{"compound": "Al on Cu's site in amorphous Cu50Zr50", "system": "mean over sites", "method": "RPBE on r2SCAN geometries", "remark": "the same calculation in r2SCAN missed its lab check; a learned potential made the glass; some hops end in hardly any well; only 1 site gave a value; sites were chosen for an easy hop of the host's atom", "activation energy of the vacancy hop relative to Cu's own (barrier difference less binding) [eV]": -0.31}
{"compound": "Rh-for-Cu substitution in amorphous Cu50Ta50", "system": "sample mean, one value per site", "method": "PBEsol on r2SCAN geometries", "remark": "the same calculation in r2SCAN missed its lab check; a learned potential made the glass; only 2 sites gave a value; sites were chosen for an easy hop of the host's atom", "activation energy of the vacancy hop relative to Cu's own (barrier difference less binding) [eV]": 0.00}